DFT results

| Formula | Symmetry | System | Theory | Remark | Result |
|---|---|---|---|---|---|
| C26H26S2 | P-1 | at 2 GPa | SCC-DFTB+LJ (tight binding) | - | hole effective mass (harmonic mean over directions) 3.329 mₑ |
| BAlN2 | Pca2_1 | -3% biaxial strain in the (001) plane | TPSS | - | hole effective mass (harmonic mean over directions) 0.724 mₑ; energy relative to the unstrained structure 29.68 meV per atom; ⟨σ∥⟩ (tension positive) -20.72 GPa |
| ordered Ta1.5Nb0.5O5 | Cm | -0.8% biaxial strain in the (001) plane | r2SCAN meta-GGA | doubtful | hole effective mass (harmonic mean over directions) 2.088 mₑ |
| C12H4F4At2O2 | P-1 | - | DFT-LDA | - | hole effective mass (harmonic mean over directions) 4.360 mₑ |
| Al2SSe2 | Cc | -0.5% uniaxial strain along [001] | GLLB-SC | - | hole effective mass (harmonic mean over directions) 0.935 mₑ |
| Ti3Ni3PtSb4 | Cm | - | r2SCAN meta-GGA | - | hole effective mass (harmonic mean over directions) 0.739 mₑ |
| ordered Cs1.5K0.5AgP | Pm | - | r2SCAN meta-GGA | - | hole effective mass (harmonic mean over directions) 1.731 mₑ; Voigt–Reuss–Hill shear modulus 7.67 GPa; E_Hill 20.43 GPa; polycrystalline Poisson's ratio ν (Hill average) 0.332; polycrystalline longitudinal elastic wave velocity vl 2.625 km s⁻¹ |
| Cs3SbO4 | Imm2 | - | HSE06 hybrid DFT | doubtful | hole effective mass (harmonic mean over directions) 3.977 mₑ |
| C6H2Br4 | P2_1/c | - | DFT-LDA | doubtful | hole effective mass (harmonic mean over directions) 2.609 mₑ |
| CdZn4Se3Te2 | Cm | - | r2SCAN+rVV10 | doubtful | hole effective mass (harmonic mean over directions) 0.279 mₑ |
| TlInCl6 | C2 | -1.2% biaxial strain in the (001) plane | PBEsol+D3(BJ) | doubtful | hole effective mass (harmonic mean over directions) 2.743 mₑ |
| Ge6SnSe8 | R-3 | - | BEEF-vdW | - | hole effective mass (harmonic mean over directions) 0.962 mₑ |
| Ag3NbO4 | I-42m | - | r2SCAN meta-GGA | - | hole effective mass (harmonic mean over directions) 1.764 mₑ |
| SnGeSi2O8 | Pm | on the lattice of TiGeSi2O8 | r2SCAN meta-GGA | - | hole effective mass (harmonic mean over directions) 1.347 mₑ |
| delafossite silver aluminum oxide | R-3m | -0.75% uniaxial strain along [11-20] | WC | doubtful | hole effective mass (harmonic mean over directions) 1.173 mₑ |
| BaFBr | P4/nmm | on the lattice of BaFCl | DFT (PBEsol) | - | hole effective mass (harmonic mean over directions) 0.973 mₑ |
| KLaHf2O6 | Amm2 | - | SCAN | - | hole effective mass (harmonic mean over directions) 1.364 mₑ |
| CsTlVF2Br4 | I-4m2 | - | DFT (PBEsol) | doubtful | hole effective mass (harmonic mean over directions) 3.902 mₑ |
| Tl2SeCl4Br2 | I4/mmm | -1.5% biaxial strain in the (001) plane | SCAN | - | hole effective mass (harmonic mean over directions) 6.100 mₑ |
| ordered Mg0.375Hg0.125Zn0.5Se | P3m1 | - | DFT (PBEsol) | - | hole effective mass (harmonic mean over directions) 0.302 mₑ |
| ordered LaTa0.5Nb0.5O4 | C2 | +1.6% biaxial strain in the (100) plane | SCAN | doubtful | hole effective mass (harmonic mean over directions) 1.769 mₑ |
| SrCa2Ga4O9 | R32 | - | r2SCAN meta-GGA | doubtful | hole effective mass (harmonic mean over directions) 1.605 mₑ |
| Al4B3Sb7 | Imm2 | - | TASK | - | hole effective mass (harmonic mean over directions) 0.157 mₑ |
| C6H2B2Cl2O4 | P-1 | at 2 GPa | mTASK | doubtful | hole effective mass (harmonic mean over directions) 1.786 mₑ |